Simulation summary

* Pt3Se4Te2 in P-3m1: r2SCAN+rVV10 volume per atom 22.7 Å3/atom
* SnGeSi8 in R3m: HSE06 hybrid DFT calculated band gap 0.47 eV